Calculations on a surface Mo atom (bonded to 10 Mo, and to C and O of the adsorbate; level with the adsorbate-free surface's top heavy atom; one of 3 alike) beside the adsorbed product of the step CoCp(CO)2 → Co(C5H5)(CO)* + CO* on Mo(110) (clean surface) (surface coverage 0.89 nm⁻²) with r2SCAN ΔSCF on r2SCAN+rVV10 geometries (remark: its lab check passed, but had no case like this; the product may have lower forms) yield a Mo 3d5/2 binding energy (referenced to the Fermi level, calibrated to one measured line) of 227.85 eV, a Mo 3d5/2 BE shift from the substrate signal of -0.04 eV, an initial-state contribution to the substrate-referenced molybdenum 3d5/2 binding-energy shift of 0.08 eV and a final-state contribution to the Mo 3d5/2 core-level shift relative to the substrate peak of -0.12 eV.